According to PBEsol, Hf2WC3 (space group I4/mmm) has a density ρ of 13.94 g/cm^3, a nearest-neighbor distance averaged over all atoms of 2.210 angstrom, a unit-cell edge length a of 3.193 angstrom, a lattice parameter c of 13.48 angstrom and an average distance from the W site to its 6 nearest neighbors of 2.234 angstrom.

According to r²SCAN, Zr5CN4 (space group C2/m) ((100) biaxial strain, ε = +1.6%) has a calculated VBM–CBM gap of 0.0 eV.

At the PBEsol level, ordered W0.5Mo0.5 (space group Cmmm) shows a volume per atom of 16 Å3/atom.

According to LDA, ordered Mg0.375Zn0.625O (space group Pm) (+2% [001] uniaxial strain, lateral dimensions fixed) has an electron band mass of 0.23 mₑ.

At the LDA level, ordered Si0.5Sn0.5 (space group Fm-3m) shows an average DOS within approximately ±0.2 eV of the Fermi level of 0.545 states/eV per atom and an average band velocity magnitude at EF of 12.91 10⁵ m/s.

At the PET-OMat-S (machine-learned potential) level, ordered Si0.5Ge0.5 (space group Imm2) ((001) biaxial strain, ε = -1%) shows a strain energy of 1.981 meV/atom and a mean biaxial stress (tension positive) of -1.367 GPa.

According to PET-OMat-S (machine-learned potential), InGa2N3 (space group R3) (+0.8% uniaxial deformation along [0001]) has a strain energy of 0.667 meV/atom and a uniaxial stress σ (positive in tension) of 2.076 GPa.

At the SCAN level, HfO2 (space group Pca21) shows a harmonic mean of the directional hole effective masses of 1.895 mₑ.

According to PBEsol, L12 Ru3Nb has a bulk modulus B of 297 GPa.

At the MACE-MPA-0 (machine-learned potential) level, ordered AlP0.5Sb0.5 (space group P-4m2) (same cell size and shape as Al2AsSb) shows an elastic tensor component C44 of 39.50 GPa.

In the lab, unstrained Nb2O5 (phase not stated) shows an electron mass of 3 m_e (density-of-states). According to r²SCAN, Nb2O5 (space group Pmmn) ((010) biaxial strain, ε = +1.5%) has an electron band mass of 0.77 mₑ.

According to vdW-DF-cx, GaAg (space group Pm-3m) has an average DOS within approximately ±0.2 eV of the Fermi level of 0.355 states/eV per atom and an average band velocity magnitude at EF of 12.00 10⁵ m/s.